Computed values

Crystal  Symmetry  System  Functional  Remark  Result
CuSr2Ba  R-3m  (11-20) facet, 10.9 Å thick film  r²SCAN  -  mean nearest-neighbour distance 3.398 angstrom; film thickness t from the outermost nuclear positions 9.076 angstrom; separation of the closest pair of atoms 3.012 angstrom
3R-copper aluminum oxide  -  Ge_Cu defect, 1 out of 7  AM05  doubtful: it includes the strain energy of another functional's geometry  substitutional energy 0.80 eV
TaCo4Ga3  I4/mmm  (100) surface, 4.1 Å film  r²SCAN+rVV10  -  surface energy 2.18 J m⁻²
Al2Ni2PtRu  P4mm  (110) facet, 7.9 Å thick film  r²SCAN  -  electron work function 4.90 eV
Al8Sc3La  Cm  Hf_Sc defect (next to 12 Al, 3 La and 1 Sc), 1 out of 9  rev-vdW-DF2  doubtful: it includes the strain energy of another functional's geometry  substitutional energy 0.46 eV
PdNbTi2  P4/mmm  -  r²SCAN  -  ΔEf -0.34 eV atom⁻¹
Mn2CoAl  F-43m  Li substituting for Al, 1 in 8  GGA-PBEsol  doubtful: the moment doesn't fit the electron count, so bands are partly filled on this k-mesh  net spin magnetisation per cell 14.22 μ_B; largest single-site spin moment (m_max) 2.651 μ_B
Al3PAs2  P63mc  (10-10) facet, 10.3 Å thick film  r²SCAN+D3(BJ)  -  surface energy 0.95 J m⁻²
VNi  P4/mmm  (110) surface, 5.3 Å film  HSE  -  computed E_gap 0.00 eV
Ga4Pt13Y6  Im-3m  Ni_Pt defect (next to 6 Y), 1 out of 26  r²SCAN  -  unit-cell parameter a 9.485 angstrom; mean distance between the dopant and its 6 nearest neighbours 2.816 angstrom; per-atom volume change ΔV/V0 -0.370 %
Al3Ga5As8  P1  -  B3LYP  -  computed largest eigenvalue gap in the neighborhood of the Fermi level 2.028 eV; computed ε(lowest unoccupied) − ε(highest occupied) 2.028 eV
Cu2Ti3O  P4132  Ni_Cu defect, 1 out of 8  GGA-PBEsol  -  substitutional energy -0.39 eV
Sc3IrO  Cmcm  neutral Ir-on-Sc antisite (15-fold site), 30-atom cell, from the pure elements  SOGGA  doubtful: it includes the strain energy of another functional's geometry  formation enthalpy 1.59 eV
ZrRuAl  P31m  Sn substituting for Al, 1 in 9  r²SCAN  -  substitutional energy 0.28 eV
antifluorite lithium sulfide  -  (110) facet, 4.0 Å thick film  r²SCAN  -  film thickness t from the outermost nuclear positions 1.774 angstrom
Mo2ZrSe4Te2  -  neutral V_Mo defect (next to 5 Se and 1 Te) in a sheet, supercell of 27 atoms  HSE  -  density of states N(E) averaged over approximately EF ± 0.4 eV 0.326 states/eV per atom